formula; space group; method; remark; mean atomic volume [Å³ per atom]
Ba2ScTiO6; Fm-3m; AM05; doubtful; 13